Simulation summary

| compound | symmetry | case | theory | remark | largest on-site spin moment [μB] |
|---|---|---|---|---|---|
| Ni2P2O7 (nickel diphosphate) | C2/m | (1 1 0) surface plane, 9.9 Å thick | GGA-PBEsol | not the ground state | 1.635 |
| sodium praseodymium sulfide NaPrS2 | R-3m | (11-20) surface plane, 4.1 Å thick | GGA-PBEsol | - | 1.927 |
| intermetallic CoAgCu4 | P4mm | - | HISS | doubtful: the run may have ended in a false, metastable or unconverged electronic or spin state | 2.363 |
| gadolinium zirconate pyrochlore | - | - | GGA-PBEsol | - | 6.856 |
| BrI2NbO | C2 | neutral Br vacancy (VBr), 30-atom supercell | rVV10 | doubtful: differences from other cells or methods may come from unequal k-meshes, smearings or other settings | 0.136 |
| Co2P2O7 | P21/c | (010) surface, 14.5 Å film | HSE | not the ground state | 2.723 |
| Ta3MnSe8 | Imm2 | - | HSEsol | not the ground state | 3.697 |
| ruthenium thallium fluoride RuTlF6 | R-3 | - | GGA-PBEsol | - | 1.716 |
| tetragonal strontium titanium oxide | I4/mcm | substitutional vanadium on the Sr site, 1 in every 8 substituted | r²SCAN | doubtful: differences from other cells or methods may come from unequal k-meshes, smearings or other settings | 2.445 |
| AgBiW2O8 (silver bismuth tungstate) | I-4 | neutral H interstitial defect (H_i), 24-atom supercell | HSE | doubtful: differences from other cells or methods may come from unequal k-meshes, smearings or other settings | 0.444 |
| calcium iron iridium phosphide CaFeIrP2 | I-4m2 | (1 0 0) surface plane, 3.9 Å thick | HSE | doubtful: the cells may differ in a second way, such as a distortion that only some of them made, so their differences needn't come from the stated change | 2.899 |
| Mn2IrN | P-6m2 | (11-20) surface, 4.0 Å film | HSEsol | - | 3.736 |